Calculated properties

formula  space group  case  theory  specific surface energy [J m-2]
(001)-oriented CaAcTeI₃ surface  P2₁/m, no. 11  -  r2SCAN+rVV10  0.1
(100)-oriented Cu3Au-type La₃In surface  -  -  r²SCAN  0.8
(0001)-oriented Ni₃Sb₂Se₂ surface  P3̄m1, no. 164  no spin  r²SCAN  0.1
(213̄1)-oriented Ra₂Ba₆Pt₃P₃ surface  R3, no. 146  -  r²SCAN  0.5
(110)-oriented ZrIr surface  Pm3̄m, no. 221  -  PBE  1.3
thorium nitride chloride (ThNCl)  P4/nmm, no. 129  (001) surface  r2SCAN+D4  0.4
(0001)-oriented Ba₂LaPt₂ surface  P3̄m1, no. 164  -  r2SCAN+rVV10  0.3
(0001)-oriented K₂BaO₂ surface  P3̄m1, no. 164  -  r2SCAN+rVV10  0.2
(010)-oriented BaNiN surface  Pbcm, no. 57  another cut  r²SCAN  0.8
(112̄0)-oriented DyBi₃O₆ surface  R3̄, no. 148  -  r²SCAN  0.3
(100)-oriented BaPdP surface  P2₁3, no. 198  -  r²SCAN  0.8
(110)-oriented BaSrSb surface  I4/mmm, no. 139  -  r2SCAN+rVV10  0.5
(0001)-oriented K₂Pd₃Ge surface  R3̄m, no. 166  -  r²SCAN  0.5
(210)-oriented CaRhSi surface  P2₁3, no. 198  -  r²SCAN  1.1
(101)-oriented CaBe2Ge2-type LaNi₂As₂ surface  -  no spin  PBE  1.0
(100)-oriented YAc₃ surface  Pm3̄m, no. 221  -  PBE  0.7
(100)-oriented Rb₃ScAs₂ surface  Ibam, no. 72  -  r2SCAN+rVV10  0.2
(001)-oriented PdPt₄Si surface  I4/mcm, no. 140  another cut  r²SCAN  1.6
C15 LaRh2  Fd-3m  (331) surface  PBE  1.5
(112̄0)-oriented RbBeAs surface  P6₃/mmc, no. 194  -  r2SCAN+rVV10  0.6
(001)-oriented La₂OsSiAs surface  P4/nmm, no. 129  -  r²SCAN  0.5
ZrHg  P4/mmm  (110) surface  r2SCAN+rVV10  1.5
(001)-oriented Th₂Ni surface  I4/mcm, no. 140  no spin  PBE  1.2
PbF2  Fm-3m  (111) surface  r2SCAN+rVV10  0.4
PdPtIn  C2/m  (100) surface  r²SCAN  1.2
(0001)-oriented Cd₂OCl₂ surface  P3̄m1, no. 164  -  r2SCAN+rVV10  0.1
(110)-oriented CaPaRu₂ surface  Fm3̄m, no. 225  -  r²SCAN  1.0
(211)-oriented Pa₃Sc surface  Pm3̄m, no. 221  -  PBE  1.6
(100)-oriented LaYbBiTe surface  F4̄3m, no. 216  -  r2SCAN+rVV10  0.6
thallic chloride (TlCl₃)  C2/m, no. 12  (111) surface  r2SCAN+rVV10  0.2
(011̄2)-oriented Ac₂PdAs₂ surface  R3m, no. 160  -  r²SCAN  1.0
lanthanum sulfoiodide (LaSI)  P4/nmm, no. 129  (001) surface  r2SCAN+D4  0.3